Q: What does BEEF-vdW give for NiRuCaSi2(1 0 0) surface [No. 119] (thickness t = 7.9 Å)?
A: The E_vac − E_F is 4.33 eV.

Q: What does r²SCAN give for a (010)-oriented film of ScAsTe (film thickness ~8 Å, plane indexed on the ordered lattice, Bi replacing the outermost As atoms)?
A: The E_vac − E_F is 4.50 eV.

Q: What does LDA give for WVTi(1 0 0) surface [No. 129] (thickness t = 7.7 Å)?
A: The E_vac − E_F is 3.30 eV.

Task: estimate the HSE03 result for a (001)-oriented film of Ni2Co (thickness of about 10 Å, with substitution of the outermost Ni by Si) (remark: doubtful).
Answer: E_vac − E_F 4.16 eV